crystal; space group; theory; result
Sc8Ag; I4/mmm; DFT (r2SCAN); "C_abs/V of a small sphere in water (400–700 nm) 23 μm²/μm³; C_abs/V of a small sphere in water (700–1350 nm) 6.9 μm²/μm³"
MnP4O12; P21/c; hybrid DFT (HSE06); theoretical electronic band gap 2.7 eV
MnFe2Sn3; Cmmm; DFT (r2SCAN); "local magnetic moment on Mn 3.24 μB; local magnetic moment on Fe 2.53 μB"
La2PdAu; Pmc21; DFT (r2SCAN); "La 5d PDOS at EF (states/eV/La atom) 1.15; La 4f PDOS at EF (states/eV/La atom) 0.11; Pd 4d PDOS at EF (states/eV/Pd atom) 0.11; Au 5d PDOS at EF (states/eV/Au atom) 0.061"
NiRhPt; Cmcm; DFT (r2SCAN); mean atomic volume 13 Å3/atom
KCu4Sb2; R-3m; DFT (r2SCAN); "5p orbital population per Sb atom (occupied states) 4.1; occupied Sb 5p band centre relative to EF -3.17 eV"
Ca3Ta4O12F2; R-3m; DFT (r2SCAN); "nearest-neighbour bond length d(Ta–O) 1.97 Å; nearest-neighbour bond length d(Ca–F) 2.20 Å"
AsSe2; C2/m; r²SCAN+rVV10; formation energy per atom -0.1 eV atom⁻¹